According to r²SCAN+D3(BJ), a neutral Pd$_\text{Se}$ center (site 1 of 3) in Nb$_2$PdSe$_6$ in C2/m (45-atom host supercell) has a density of states within about 0.4 eV of the Fermi level of 0.212 states/eV per atom. According to hybrid DFT (HSE06), a (110)-oriented surface of MnTa$_3$ in P4/mmm (6.6-Å-thick slab) has a calculated band gap of 0.00 eV. At the mBEEF level, a neutral V$_\text{Cu}$ center (6-fold site) in GaCu$_4$Y in Cmmm (36-atom host supercell) shows a density of states within about 0.4 eV of the Fermi level of 0.477 states/eV per atom. According to DFT (r2SCAN), a (100)-oriented surface of LuHOSe in P2$_1$/m (15.2-Å-thick slab) has an electron affinity of 2.71 eV. According to r²SCAN+D4, a (100)-oriented surface of gamma-tellurium(IV) oxide (4.3-Å-thick slab) has an electron affinity of 2.22 eV. According to r²SCAN+rVV10, Hg substituting for Ag in Ag2MnF5 in C2/c (1 in 8) has a substitution energy of 0.66 eV. According to r²SCAN+rVV10, a neutral Pb-on-Br antisite (site 2 of 2) in Na2PbMnBr6 in R3 (30-atom cell, from the pure elements) (remark: doubtful: it includes the strain energy of another functional's geometry) has a formation energy of 4.48 eV. At the SevenNet-0 (machine-learned potential) level, gadolinium digermanate (Gd$_2$Ge$_2$O$_7$) in C2/m shows a formation energy of -2.61 eV per atom. According to DFT (r2SCAN), the (100) surface of Y2Cr2CSi2 in C2/m (8.5 Å film) has a density of states within about 0.2 eV of the Fermi level of 0.493 states/eV per atom and a spin polarisation near the Fermi level of 30.23 %. According to DFT (PBEsol), a (101)-oriented surface of Pd$_4$PtFe$_5$ in P4/mmm (10.6-Å-thick slab) has a surface energy of 2.26 J/m². At the DFT (r2SCAN) level, a (110)-oriented surface of AlIrTaLi in F-43m (6.5-Å-thick slab) shows a work function of 3.79 eV. At the hybrid DFT (HSE06) level, a (010)-oriented surface of NiCa$_2$C$_2$ in P-3m1 (8.9-Å-thick slab) shows a density of states within about 0.2 eV of the Fermi level of 0.398 states/eV per atom.